Simulation summary

compound & symmetry & functional & remark & Pugh's ductility index (B/G) & longitudinal sound velocity [km s⁻¹] & shear wave velocity [km s⁻¹] & Debye velocity [km s⁻¹] & Θ$_{D}$ [K] & κ$_{ph}$,min [W m⁻¹ K⁻¹] \\
\hline
Pd$_{3}$PtGa$_{4}$ & R3 & r²SCAN & metallic, and in good metals electrons carry most of the heat & 2.61 & 4.62 & 2.33 & 2.61 & 317 & 0.86 \\
Rb2CrH5 & P4/mmm & r²SCAN & - & 1.44 & 3.88 & 2.33 & 2.58 & 293 & 0.69 \\
Zr$_{3}$Pd$_{4}$As$_{4}$ & Pm & r²SCAN & metallic, and in good metals electrons carry most of the heat & 2.38 & 5.03 & 2.61 & 2.92 & 330 & 0.82 \\
Ag$_{4}$SnBi & F$\bar{4}$3m & r²SCAN & metallic, and in good metals electrons carry most of the heat & 4.18 & 3.21 & 1.37 & 1.55 & 166 & 0.43 \\